First-principles data

We ran r2SCAN+D4 on Rb2K2Na4Se3S (space group I4mm) and found that its average ε∞ is 3.476, its n∞ (orientational average) is 1.865 and its birefringence n∥ − n⊥ relative to the optic axis is -0.002. We ran PET-MAD-S 1.6 (machine-learned potential) on RaLi4Sb2 (space group R-3m) ((0001) biaxial strain, ε = -0.5%) and found that its average volume per atom is 25.7 Å3/atom. When AgNiCaSi2 (space group I-4m2) is calculated with MS2, the average DOS within approximately ±0.2 eV of the Fermi level is 0.526 states/eV per atom. When SnSc2P (space group Cmcm) is calculated with DFT (PBEsol) (remark: without LO-TO splitting), the highest Γ-point phonon frequency is 373 cm⁻¹.